Simulation summary

| compound | space group | system | method | result |
|---|---|---|---|---|
| BiAlSeCl4 | No. 82 | - | a photodiode's simulation (drift-diffusion, with HSE06's gap and AMSET on r2SCAN's bands) | bandwidth (BW) as a photodiode 0.0381 GHz; efficiency-bandwidth product 0.04 GHz; J_sat 3.0 A/cm²; quantum efficiency η at λ = 193 nm 100 % |
| Mg3MnO4 | No. 166 | - | r2SCAN+U | calculated density 4.10 g/cc; formation energy ΔEcp relative to the most competing phases 13 meV/atom |
| scheelite-type ZrGeO4 | - | - | HSE06 | calculated energy gap 5.83 eV |
| Ge5Te6 | No. 166 | - | r2SCAN+D4 | formation energy -0.03 eV per atom |
| AgInSnSe4 | No. 82 | - | r2SCAN+rVV10 | lattice thermal conductivity along the most conductive direction at 300 K (BTE, r2SCAN) 2.16 W/(m K) |
| Fe5Ni4 | No. 139 | - | r²SCAN | mean atomic volume 11.3 Å3/atom |
| InSiSe3 | P-31m | temperature: 300, mass of: In, mass: 27.0 | Boltzmann equation in r2SCAN+rVV10, with In's mass set to 27 | directionally averaged κL at 300 K from the r2SCAN phonon BTE with one element's mass altered 5.90 W/(m K); largest eigenvalue of κ_lat (r2SCAN, phonon BTE, T = 300 K, one element's mass altered) 8.00 W/(m K); smallest principal component of the lattice thermal conductivity tensor at 300 K from the Boltzmann transport equation with r²SCAN and a modified mass for one element 1.72 W/(m K); lattice thermal conductivity anisotropy κ_max/κ_min at 300 K with one element's mass changed (BTE, r2SCAN) 4.65; r2SCAN BTE isotope-pure κph at T = 300 K, averaged over directions, with one element assigned a different mass 6.05 W/(m K); average frequency-normalised phonon broadening at 300 K from Boltzmann transport in r2SCAN with a modified mass for one element 1.88 % |
| Li3BN2 | P42/mnm | - | HSE06, on the structure from r2SCAN | ε∞ (HSE06) 3.58 |